Simulation summary

Formula	Symmetry	System	Theory	Remark	Result
amorphous SiO2 with 4.1 Si-CH3 groups/nm²	-	C atom (in C4F5; bonded to 2 F and 2 C) of reacted hexafluorobutadiene (split into C5H3F5 (with CH3 from the slab, with no bond to the surface) and F (on Si)), surface concentration Γ = 0.69 nm⁻²	HSE06 ΔSCF on r²SCAN+rVV10 geometries	not checked against measurements; one small patch, and a learned potential made the glass; other products may be lower	C 1s binding energy shift relative to C bonded to 2 F and C in gas-phase C4F6 -0.55 eV
HfO2 (amorphous)	-	reaction Hf-O + H2O → Hf-OH + H-O of one molecule with one Hf-O bond, at one 2.21 Å bond picked as typical, with the attacked Hf bonded to 6 O, and the leaving O to 4 Hf at angles of 92°, 97° and 121° to the bond, at the transition state	r²SCAN+rVV10	a learned potential made the glass; other bonds change too	Hf–O distance (attacked atom to leaving atom) 2.49 angstrom; d(Hf–O) between the attacked atom and the O from the molecule 2.41 angstrom; distance between the O of the molecule and the transferred H 1.12 angstrom; distance between the leaving O and the transferred H 1.24 angstrom
Ti2N	P42/mnm, No. 136	interstitial tungsten diffusion	HSE06 on r²SCAN geometries	not checked against measurements; a hybrid on so coarse a k-mesh is unreliable in a metal	diffusion barrier along [110] 0.79 eV
thermal ALD of Rh on Rh(111) from Rh(Me-amd)(CO)2, then CH3CH2I, then H2	-	doses: 10 Pa for 2 s then 100 Pa for 10 s then 100 Pa for 10 s, with 5 s purges, Me-amd: N,N'-dimethylacetamidinate	a mean-field microkinetic model on RPBE//rev-vdW-DF2 (worse than guessing on published processes)	this model missed its lab check; the model has no sink for the precursor's carbon, so any that stays limits growth; self-limited growth; growth that counts as self-limited may still rise with the dose	net number of Rh atoms deposited per unit area per cycle at 200 °C 6.2 atoms/nm²; net number of Rh atoms deposited per unit area per cycle at 300 °C 3.7 atoms/nm²
gaseous SiBrI⁺	-	doublet, cation of: bromoiodosilylene	ωB97X-D3(BJ)	-	ZPE 0.064 eV
Ce-doped polar orthorhombic Hf0.5Zr0.5O2 (Pca2₁) with Ce on 6.25% of cation sites	-	uniform switching with polar-spacer interchange, (111) film, ε_biax = -2%, one quasirandom Hf15Zr15Ce2O64 cell	DFT (r2SCAN)	the same calculation in r2SCAN+rVV10 missed its lab check; real films switch at far lower fields	intrinsic switching field from the maximum slope of the energy path, forward 8.3 MV/cm; Ec,int from the path's maximum slope, backward direction 7.7 MV/cm
H at the coincidence interface of Ru(0001) with O-terminated α-quartz SiO2(0001)	-	one solute atom per 0.82 nm², matched at 13:4 surface cells, rotated by 13.9°, SiO2 strained by -0.9% and -0.9%	RPBE	not checked against measurements; an idealized interface, with no sites tried inside the SiO2	energy change on moving the solute from an interstitial site in bulk Ru to the most stable segregation site -0.60 eV
amorphous InGaZnO4 (cooled at 3 K/ps)	-	O atom (bonded to 2 Ga and 1 Zn; 3.12 Å from the defect) at an O vacancy holding one H (charge -1; as H on metal; the missing O was bonded to 2 Ga and 1 Zn; nearest metals Ga at 1.6 Å, Zn at 1.7 Å, Ga at 2.1 Å, Ga at 3.1 Å and Zn at 3.5 Å)	DFT (r2SCAN)	not checked against measurements; a learned potential made the glass; it may ionize in a larger cell; metals trap two of the electrons, and in HSE06 such forms are almost never as stable as charge +1; without the cell's charged background, about 0.2 eV higher per unit of positive charge; with the core hole its sign may differ	O 1s binding energy shift without final-state effects, relative to the O average in the defect-free film 0.00 eV; initial-state ΔBE(O 1s) vs. the same atom without the defect -0.03 eV